Computed values

Task: estimate the DFT (LDA) result for triclinic Ag3Br2Cl2 (P-1).
Answer: density of states within about 0.2 eV of the Fermi level 0.313 states/eV per atom